Q: What does DFT-PBEsol give for a neutral Li interstitial in Zn2SiO4 (I-42d) (28-atom cell) (remark: doubtful)?
A: The total spin moment per cell is 0.237 Bohr magnetons and the highest spin magnetic moment among all atomic sites is 0.005 Bohr magnetons.

Task: estimate the DFT-PBE result for vacancy-ordered double perovskite cesium chlorostannate(111) surface (film thickness 6.2 Å).
Answer: mean NN distance 2.739 Å, slab thickness between the outermost nuclei 2.849 Å and shortest interatomic distance d_min 2.484 Å

Q: What does DFT-PBEsol give for ScTiAl2O6 (R3)?
A: The net spin moment is 0.10 μB per atom.

Task: estimate the DFT (LDA) result for BaSrZrRuO6 (No. 8).
Answer: net spin moment 0.14 μB per atom

Task: estimate the DFT-PBE result for YScInN3 (No. 44) ((100) biaxial strain, ε_∥ = -1%).
Answer: a-axis length 3.311 Å, b lattice parameter 3.359 Å and c-axis length 14.03 Å

Q: What does DFT-PBEsol give for the (010) surface of LaYO3 (C2/m) (3.8 Å film)?
A: The computed smallest valence-to-conduction band gap at the same k-point is 2.933 eV.

Q: What does DFT (LDA) give for a (001) slab of sodium tetrahydridoborate (NaBH4) (No. 137) (film thickness 11.6 Å)?
A: The electron affinity is 0.95 eV.

Q: What does DFT (LDA) give for TaNbCo6 (P4/mmm) (remark: doubtful: it includes the strain energy of another functional's geometry)?
A: The formation energy is -0.27 eV per atom.